Calculated properties

Ba2ZrTiO6 in Fm-3m, -0.5% uniaxial strain along [111] by rigid-ion Morse (force field) → total energy per atom referenced to zero strain 0.283 meV per atom, uniaxial stress (+ tensile, − compressive) -1.298 GPa
MoO3, sheet, +1.2% biaxial strain in its plane by revTPSS → total energy per atom referenced to zero strain 1.851 meV per atom, mean in-plane stress (σxx + σyy)/2 (negative in compression) 1.677 N/m
Ge3 N8 Si1 Sn2 in No. 8, +0.5% (001) biaxial strain by r2SCAN → total energy per atom referenced to zero strain 0.962 meV per atom, ⟨σ∥⟩ (tension positive) 2.744 GPa
Ge5 Si3 in No. 25, -1.5% (100) biaxial strain by PET-OMat-S (machine-learned potential) → total energy per atom referenced to zero strain 5.363 meV per atom, ⟨σ∥⟩ (tension positive) -2.524 GPa
Sn2GeSi in P3m1, +3% uniaxial strain along [0001], other dimensions held by PET-OMAD-S (machine-learned potential) → total energy per atom referenced to zero strain 7.709 meV per atom, uniaxial stress (+ tensile, − compressive) 2.946 GPa
Hf1 N3 Ti1 Zr1 in No. 156, +0.8% (0001) biaxial strain by MACE-MPA-0 (machine-learned potential) → total energy per atom referenced to zero strain 1.990 meV per atom, ⟨σ∥⟩ (tension positive) 3.527 GPa
HfPtS2Te2, sheet, +0.75% uniaxial strain along a shortest lattice vector by PET-OMat-S (machine-learned potential) → total energy per atom referenced to zero strain 0.373 meV per atom, uniaxial stress (tension positive) 0.429 N/m
zircon (ZrSiO4), +3% (100) biaxial strain by rigid-ion Morse (force field) → total energy per atom referenced to zero strain 30.51 meV per atom, ⟨σ∥⟩ (tension positive) 13.51 GPa